c-Si, Pt_{Si}–C_{Si} center, charge -1, spin 1/2, about Cs symmetry, nucleus: Si with 4 Si at 2.35 to 2.39 Å, 5.44 Å from the atom with the most spin
functional: DD-PBE0 on HSE06 geometries
remark: the isotropic part lacks core polarization
²⁹Si isotropic hf coupling (Axx + Ayy + Azz)/3: -39.9 MHz
²⁹Si anisotropic hyperfine parameter b (with A∥ = a + 2b): -1.92 MHz